Simulation summary

monoclinic RuCoPdNiSi8 in Cm, #8 / GGA-PBEsol (remark: doubtful: the cell and its end members may not have kept one structure) / energy of mixing from RuCo2NiSi8 and RuPd2NiSi8 in the Cm structure: 3.690 meV/atom